optB88-vdW on rev-vdW-DF2 geometries predicts that an ordered monolayer of the carboxylic acid C7H5F9O2 (R-COOH → RCOO* + H*, R = 1H,1H,2H,2H-perfluorohexyl, H* on a surface anion) on clean AlN(10-10) surface (Γ = 2.59 molecules nm⁻², 2/cell) (remark: not checked against measurements) has a reaction energy per molecule (from the uncoated surface and the gas, negative if favourable) of -5.37 eV.
optB88-vdW on rev-vdW-DF2 geometries predicts that an ordered monolayer of the sulfonic acid C8H18O3S (R-SO3H → RSO3* + H*, R = octyl, H* on a surface anion) on α-Al2O3 (surface orientation (1-102), no adsorbates) (Γ = 2.74 molecules nm⁻², 2/cell) (remark: this kind of calculation missed its lab check; such changes were mostly too negative) has a change in work function on coating (the step in the vacuum level, with no band bending) of -0.25 eV.
rev-vdW-DF2 predicts that the reaction Zr(CH3NCH2)(N(CH3)2)3* → Zr(N(CH3)2)3* + CH3NCH2* on Al-terminated D023-ZrAl3(110) (remark: this method missed its lab check) has an activation barrier from the adsorbed reactant of 0.89 eV.
rev-vdW-DF2 predicts that the reaction CH2CC* → CHCC* + H* on Co/Si-terminated CoSi2(110) (remark: this method missed its lab check) has an activation barrier from the adsorbed reactant of 0.68 eV.
ωB97M-V//r2SCAN+rVV10 gives the reaction O-H* + TiCl4 → O-TiCl3* + HCl (first ligand exchange) on OH/H-terminated GaAs(110), with one OH per surface Ga and one H per surface As (in-plane supercell area 1.35 nm²) (remark: not checked against measurements) an adsorption energy before reaction (negative if bound) of -1.22 eV, a reaction energy (from the separated reactants to the separated products) of -0.79 eV, a reaction energy (from the separated reactants to the separated products, at the best site found) of -0.91 eV, a reaction energy (from the separated reactants to the adsorbed products, before desorption) of -1.09 eV and a desorption energy of the gaseous product of 0.29 eV.
rev-vdW-DF2 predicts that N2H4 adsorbed on Ir(211) precovered with 1.6 (MeCp) per nm² (1.82 nm² cell) has a net Bader charge on the adsorbate of 0.24 e, a work function change on adsorption of -0.56 eV and a highest harmonic wavenumber of the adsorbate of 3401 cm-1.
r2SCAN+rVV10 predicts that the reaction PH3(g) → PH2* + H* (dissociative adsorption) at two atoms of one trimer (bare As and bare As) on bare InAs(111)B-(2×2) (in-plane supercell area 1.92 nm²) has a P-As distance at the transition state (a bond that the reaction forms) of 2.76 Å, a H-As distance at the transition state (a bond that the reaction forms) of 1.54 Å, a P-H distance at the transition state (a bond that the reaction breaks) of 2.36 Å and a lower bound on the transition state's imaginary frequency of 514 cm-1.
RPBE//rev-vdW-DF2 predicts that RuF5* → RuF4* + F* on CsCl-type RuSi(110), Ru/Si termination, 7.2 CH3 per nm² precoverage (slab cell with a surface area of 0.97 nm²) (remark: the saddle has no imaginary mode on a rigid slab; the surface itself rearranges; the layer rearranges into a higher form than its reference, and a lower one may exist; the saddle is mainly another motion than the bond's breaking) has an energy of the transition state relative to the gas-phase reactant of 0.33 eV and an energy of the transition state less that on the clean surface, both relative to the gas of 2.50 eV.
RPBE at r2SCAN's lattice predicts that Sc on Hf's site next to interstitial H in HfO2 (Pca21) (charge -2, C1 symmetry, local vibrational mode: the 3rd highest of 3) has a harmonic wavenumber of 1065 cm-1.
HSE06 on r2SCAN geometries gives an In atom (bonded to 5 O; 2.69 Å from the defect) at an O vacancy holding one H (charge -1; as H on metal; the missing O was bonded to 3 In and 1 Zn; nearest metals In at 1.6 Å, In at 2.0 Å, Zn at 2.1 Å, In at 2.7 Å and In at 3.4 Å) in amorphous indium gallium zinc oxide with an atomic ratio of In:Ga:Zn = 5:1:3 (remark: such values missed their lab check, which had only other elements; a learned potential made the glass; it may ionize in a larger cell; metals trap two of the electrons, and in HSE06 such forms are almost never as stable as charge +1) a quadrupole coupling C_Q of ¹¹⁵In of -187 MHz.
r2SCAN+rVV10 predicts that a C atom (in C4H10O2Sb; bonded to 3 H and C; one of 2 alike) of the adsorbed product of the step N-H* + Sb(OEt)3 → N-Sb(OEt)2* + EtOH on β-Si3N4(0001) with 6.0 NH2 and 6.0 NH per nm² (coverage 0.67 per nm²) (remark: the product may have lower forms) has a bond length C-H of 1.09 Å, a bond length C-C of 1.51 Å and a height above the adsorbate-free surface's top heavy atom of 2.8 Å.
BEEF-vdW on rev-vdW-DF2 geometries gives an ordered monolayer of the phosphonic acid C2H7O3P (R-PO(OH)2 → RPO3H* + ½ H2, R = ethyl) on clean RuAl(110) surface (Γ = 3.99 molecules nm⁻², 1/cell) (remark: not checked against measurements; r2SCAN+rVV10's magnetism here may be an artefact) a reaction energy per molecule (from the uncoated surface and the gas, negative if favourable) of -1.57 eV and a work function of the uncoated surface of 4.90 eV.
r2SCAN on HSE06 geometries predicts that Tc on the In site (Tc_In) in bixbyite indium oxide (charge +1, spin 3/2, on the In site with 6 O at a mean 2.18 Å, about S6 symmetry, nucleus: In with 6 O at 2.12 to 2.22 Å, 3.84 Å from the atom with the most spin, mean of 6 alike) (remark: the isotropic part lacks core polarization) has an isotropic ¹¹⁵In hyperfine coupling a of 17.8 MHz and an axial ¹¹⁵In hyperfine coupling b (A∥ = a + 2b) of 0.73 MHz.
G0W0@ωB97X-D3(BJ)//ωB97X-D3(BJ) gives gaseous MnCp(CO)(OH2) (name: aqua(carbonyl)(cyclopentadienyl)manganese) (remark: not checked against measurements; a ground state's spin is unsure) a binding energy of occupied level 13 (counted from the highest, with levels of like energy grouped) of 14.0 eV, a binding energy of occupied level 14 (counted from the highest, with levels of like energy grouped) of 14.3 eV, a binding energy of occupied level 15 (counted from the highest, with levels of like energy grouped) of 14.4 eV, a binding energy of occupied level 16 (counted from the highest, with levels of like energy grouped) of 14.5 eV, a binding energy of occupied level 17 (counted from the highest, with levels of like energy grouped) of 16.3 eV and a binding energy of occupied level 18 (counted from the highest, with levels of like energy grouped) of 17.2 eV.
r²SCAN gives a complex of C on the O site and Nb on the Zr site (C_O–Nb_Zr) in monoclinic zirconia (charge +3, at a 3-fold site of O, C1 symmetry, local vibrational mode: the only one) (remark: its lab check passed, but had no case like this) an isotope shift of the harmonic wavenumber (¹³C in place of ¹²C at the defect's C) of -26.8 cm-1.
HSE06 on r2SCAN geometries gives a Zn atom (bonded to 4 O; 3.53 Å from the defect) at an O vacancy (charge 0; the missing O was bonded to 2 Ga and 1 Zn; nearest metals Ga at 1.6 Å, Ga at 1.8 Å, Zn at 2.5 Å, Zn at 3.0 Å and Zn at 3.4 Å) in a-GaZnO (Ga:Zn = 1:5) (remark: such values missed their lab check; a learned potential made the glass) a quadrupole coupling C_Q of ⁶⁷Zn of -12.5 MHz.